Within HSE06+D3(BJ), ordered PtS1.25Te0.75 in Pm (remark: doubtful: it includes the strain energy of another functional's geometry) is found to have an E_form of -0.5 eV atom⁻¹.
The (010) facet of Pt2B in Fddd (t_film = 6.4 Å) was studied in HSE06 hybrid DFT, where its work function φ equals 5.4 eV.
The point defect Rh_Ag in chalcopyrite AgInS2 (12.5% Rh doping) was studied in DFT (PBEsol) (remark: doubtful: the moment doesn't fit the electron count, so bands are partly filled on this k-mesh), where its total spin moment per cell equals 1.111 μ_B and its max. atomic spin moment ms equals 0.548 μ_B.
The point defect Zr_La (site 1 of 2) in Ca3La3Sn4 in Amm2 (1 out of 9) was studied in r2SCAN meta-GGA, where its lattice constant a equals 4.697 angstrom, its unit-cell edge length b equals 11.70 angstrom, its unit-cell edge length c equals 11.55 angstrom, its average bond length at the dopant site (6 nearest neighbors) equals 3.237 angstrom and its relative change in mean atomic volume equals -2.389 %.
Within PBEsol+DMFT, a (110) film of HfTi2Se (about 10 Å thick (on the ordered crystal's own axes), with Mn for the outermost Ti) is found to have a theoretical energy gap of 0.0 eV.
Ba2Cu3AgO4 in C2/m was studied in DFT (PBEsol), where its V/N equals 17 Å³/atom.
A sheet of WSTe in Pm (2 layers) was studied in sX-LDA (remark: doubtful), where its direction-averaged hole mass mh (harmonic mean) equals 1.260 m₀.
The neutral point defect V_Zn in Nb4Ru5Zn in P4/mmm (40-atom cell, μi = μi(pure element)) was studied in r2SCAN+D3(BJ)-ATM, where its ΔEf equals 1.9 eV.
Within r2SCAN+D3(BJ), Y substituting for Ti in ramsdellite TiO2 in Pnma (1 in 8) is found to have a total spin moment per cell of 1 μ_B and a max. atomic spin moment ms of 0.747 μ_B.
Within DFT (PBEsol), a neutral Ge-on-Al antisite in Ca3AuAl3Ge2 in P31m (27-atom cell) is found to have an average DOS within approximately ±0.4 eV of the Fermi level of 0.252 states/eV per atom.
Within r2SCAN+D4, the point defect Ba_K in K2B2S7 in P-1 (1 out of 8) is found to have a theoretical energy of the lowest unoccupied state relative to the highest occupied state of 0.959 eV.
The (100) facet of CdZn2SeTe2 in I-4m2 (t_film = 10.7 Å) was studied in r2SCAN meta-GGA, where its surface energy γ equals 0.3 J m⁻².